First-principles data

We ran r2SCAN on Pt5Zr3 (#123) and found that its states at the Fermi level is 0.38 per eV per atom.